1. ceria (CeO2) (Fm-3m), interstitial C: HSE06 (remark: r2SCAN misplaces the host's 4f levels; a lower state may be missing; the host's gap may be too narrow; this method missed its lab check) transition level (+4/+3) above Ev 2.63 eV, transition level (+4/+3) below Ec 1.00 eV
2. HfZrO4 (Pc), Si on Hf's site next to interstitial H, an ordered alloy, in its lowest form at each charge: r²SCAN (remark: not checked against measurements) transition level (+1/-1) above Ev 2.80 eV, dε(+1/-1)/dP, referenced to the VBM 27 meV/GPa, rate of change with pressure of EC − ET for the (+1/-1) level -14 meV/GPa
3. an extra Ga atom in hydrogenated amorphous silicon nitride (SiN:H) with 20% H, mean over cells' lowest sites: r²SCAN (remark: not checked against measurements; the glass is a bond-switching model; the guest binds to a flaw of the glass in some cells) transition level (+3/+1) above Ev 0.30 eV, donor level (+1/0) above Ev 2.43 eV
4. Ge, germanium vacancy complexed with a substitutional nitrogen impurity (Vac(Ge)–N(Ge)), M_tot = 1 μ_B at q = -2, M_tot = 0 μ_B at q = -3: HSE06 (remark: depends on the cell's size) triple acceptor level (-2/-3) above Ev 0.63 eV, triple acceptor level (-2/-3) below Ec 0.16 eV
5. SH on Se's site in free-standing monolayer 2H-WSe2: rev-vdW-DF2 (remark: such values missed their lab check) donor level (+1/0) above Ev 1.01 eV, donor level (+1/0) below Ec 0.59 eV, defect level ε(+1/0) with respect to the vacuum level -4.30 eV, acceptor level (0/-1) above Ev 1.73 eV, acceptor level (0/-1) below Ec -0.13 eV, defect level ε(0/-1) with respect to the vacuum level -3.59 eV
6. Cu2O (Pn-3m), interstitial Si: HSE06 (remark: a lower state may be missing; spin-orbit coupling matters here, and is left out; a charge may not be stable; this method missed its lab check) double donor level (+2/+1) above Ev 0.09 eV, double donor level (+2/+1) below Ec 1.95 eV
7. Si, chlorine at an interstitial site complexed with a substitutional antimony impurity (Clᵢ–Sb(Si)), μ_tot(q = +1) = 1 μB, μ_tot(q = 0) = 0 μB, q = 0 in a metastable atomic configuration: HISS (remark: one charge is never the lowest (negative U); the pair isn't bound at some charges; this method missed its lab check) donor level (+1/0) above Ev 1.06 eV, donor level (+1/0) below Ec 0.36 eV
8. HfO2 (Pca21), interstitial Cr: r2SCAN with HSE06 band edges (remark: a lower state may be missing; less sure for a partly filled d or f shell; the host's gap may be too narrow) donor level (+1/0) above Ev 4.76 eV, donor level (+1/0) below Ec 1.32 eV
9. substitutional Bi on the S site in freestanding 1T-SnS₂ monolayer: r2SCAN+rVV10 (remark: such values missed their lab check) donor level (+1/0) above Ev 1.14 eV, donor level (+1/0) below Ec 0.81 eV, defect level ε(+1/0) with respect to the vacuum level -5.97 eV, acceptor level (0/-1) above Ev 1.41 eV, acceptor level (0/-1) below Ec 0.55 eV, defect level ε(0/-1) with respect to the vacuum level -5.71 eV
10. N on O's site in amorphous In-Zn oxide (In:Zn = 2:1), at an O site originally bonded to In at 2.09 Å, In at 2.09 Å, In at 2.12 Å: HSE06 (remark: a learned potential made the glass; not checked against measurements, and a related check on crystals missed; one site in one model; includes a lasting rearrangement of the glass) transition level (+1/-1) above Ev 1.90 eV
11. beta-Si₃N₄ (P6₃/m), tin dopant on a silicon site (Sn(Si)): r2SCAN with HSE06 band edges (remark: the host's gap may be too narrow) transition level (0/-2) above Ev 4.25 eV, transition level (0/-2) below Ec 1.51 eV
12. alpha-quartz SiO₂ (P3₂21), fluorine dopant on an oxygen site complexed with an arsenic dopant on a silicon site (F(O)–As(Si)), lowest-energy configuration for each charge state: HSE06 (remark: not checked against measurements) transition level (0/-2) above Ev 6.99 eV
13. alpha-Al₂O₃, hydrogen at an interstitial site complexed with a silicon dopant on an aluminum site (Hᵢ–Si(Al)), lowest-energy configuration for each charge state: DD-r2SCAN (remark: the pair may not be bound; not checked against measurements) transition level (+2/0) above Ev 6.21 eV, dε(+2/0)/dP, referenced to the VBM 15 meV/GPa, rate of change with pressure of EC − ET for the (+2/0) level 35 meV/GPa
14. AlSb, ruthenium dopant on an aluminum site (Ru(Al)): G0W0 from r2SCAN + r2SCAN+rVV10 relaxation energies (remark: spin-orbit coupling matters here, and is left out; less sure for a partly filled d or f shell; a charge may not be stable; not converged with the cell's size; not checked against measurements) acceptor level (0/-1) above Ev 1.38 eV
15. h-BN (P6₃/mmc), vanadium dopant on a boron site: HSE06 (remark: less sure for a partly filled d or f shell; a charge may not be stable; the host's gap may be too narrow; this method missed its lab check) double donor level (+2/+1) above Ev 0.23 eV, double donor level (+2/+1) below Ec 5.28 eV
16. bixbyite In₂O₃ (Ia3̄), native oxygen interstitial complexed with a native oxygen interstitial (Oᵢ–Oᵢ), lowest-energy configuration for each charge state: r²SCAN (remark: not checked against measurements) transition level (0/-2) above Ev 1.58 eV, dε(0/-2)/dP, referenced to the VBM 4 meV/GPa, rate of change with pressure of EC − ET for the (0/-2) level 30 meV/GPa